At the DFT-r2SCAN level, BaCu₂Ge (R-3m, no. 166) shows a G of 26 GPa and an E of 69 GPa.